Simulation summary

* 4H-SiC (P63mc) with Te on 6.25% of the Si sites (3.0×10²¹ cm⁻³), periodic array of neutral dopants, site beside 4 C (quasi-cubic), at the undoped r2SCAN lattice, site symmetry m, no spin-orbit coupling: HSE06 on r²SCAN geometries (remark: not checked against measurements; its carriers are neither clearly free nor bound; the conduction band edge is ill-defined) shift on doping of the fourth-lowest level into which the conduction band edge splits 0.041 eV, relative spectral weight of the fourth-lowest level of the split CB edge 20 %